| crystal | space group | system | theory | result |
|---|---|---|---|---|
| Ru2CoNiAl4 | R-3m | neutral Al-on-Co antisite, 32-atom cell | DFT-PBE | density of states N(E) averaged over approximately EF ± 0.4 eV 0.334 states/eV per atom |
| MgO2Zn | #156 | Cu atom occupying a Zn lattice site (site 2 of 2), sublattice concentration 1/8 | LDA+U | net spin magnetization integrated over the cell 1 μB; largest local magnetic moment (spin contribution) 0.550 μB |
| HfSSe3Ti | #156 | Sb atom occupying a Se lattice site (site 3 of 3), sublattice concentration 1/12 | PBE+D3(BJ) | ΔE_sub 1.8 eV |
| CdMgO4Pb2 | #107 | - | DFT-r2SCAN | calculated band gap 0.6 eV |
| ZrGa3 | I4/mmm | (100) surface, 9.7 Å film | r²SCAN+rVV10 | work function φ 4.3 eV |
| CGe3Si2 | #156 | - | optB88-vdW | density of states N(E) averaged over approximately EF ± 0.4 eV 0.118 states/eV per atom |
| AgMgTiTl | #216 | - | DFT-r2SCAN | DOS at EF 0.653 states/eV per atom |
| Mo2Nb | #164 | - | PET-MAD-S 1.6 (machine-learned potential) | enthalpy of formation 0.3 eV per atom |